{"compound": "amorphous GaZnO_x (Ga/Zn = 1/2)", "system": "Zn atom (bonded to 4 O; 3.87 Å from the defect) at an O vacancy (charge +2; the missing O was bonded to 4 Zn; nearest metals Zn at 2.4 Å, Zn at 2.5 Å, Zn at 2.7 Å, Zn at 2.8 Å and Zn at 3.2 Å)", "method": "DFT (r2SCAN)", "remark": "not checked against measurements; a learned potential made the glass; without the cell's charged background, about 0.2 eV higher per unit of positive charge; with the core hole its sign may differ", "initial-state contribution to the Zn 1s binding energy shift from the average over Zn atoms in the defect-free film [eV]": 0.15, "defect-induced initial-state shift in the Zn 1s binding energy of the same atom [eV]": 0.14}
{"compound": "amorphous In-Zn oxide (In:Zn = 1:2)", "system": "Zn atom (bonded to 4 O; 3.85 Å from the defect) at an O vacancy holding two H (charge 0; as two H on metals; the missing O was bonded to 2 In and 2 Zn; nearest metals Zn at 1.9 Å, In at 2.4 Å, Zn at 2.6 Å, In at 2.8 Å and Zn at 3.0 Å)", "method": "DFT (r2SCAN)", "remark": "not checked against measurements; a learned potential made the glass; with the core hole its sign may differ", "initial-state contribution to the Zn 1s binding energy shift from the average over Zn atoms in the defect-free film [eV]": -0.12, "defect-induced initial-state shift in the Zn 1s binding energy of the same atom [eV]": -0.06}
{"compound": "amorphous mixed oxide of indium, gallium and zinc in the atomic proportions 1:2:1", "system": "Zn atom (bonded to 4 O; 2.33 Å from the defect) at interstitial H (charge -1; as a hydroxyl; nearest metals Zn at 2.3 Å, Zn at 2.4 Å, Ga at 2.6 Å, Zn at 2.8 Å and Ga at 3.1 Å)", "method": "DFT (r2SCAN)", "remark": "not checked against measurements; a learned potential made the glass; metals trap two of the electrons, and in HSE06 such forms are almost never as stable as charge +1; without the cell's charged background, about 0.2 eV higher per unit of positive charge; with the core hole its sign may differ", "initial-state contribution to the Zn 1s binding energy shift from the average over Zn atoms in the defect-free film [eV]": 0.14, "defect-induced initial-state shift in the Zn 1s binding energy of the same atom [eV]": 0.08}
{"compound": "amorphous GaZnO_x (Ga/Zn = 2/1)", "system": "Zn atom (bonded to 4 O; 3.95 Å from the defect) at interstitial H (charge -1; as H on metal; nearest metals Ga at 1.6 Å, Zn at 1.8 Å, Ga at 2.9 Å, Ga at 3.2 Å and Zn at 3.2 Å)", "method": "DFT (r2SCAN)", "remark": "not checked against measurements; a learned potential made the glass; usually not the lowest form at this charge; without the cell's charged background, about 0.2 eV higher per unit of positive charge; with the core hole its sign may differ", "initial-state contribution to the Zn 1s binding energy shift from the average over Zn atoms in the defect-free film [eV]": -0.49, "defect-induced initial-state shift in the Zn 1s binding energy of the same atom [eV]": -0.15}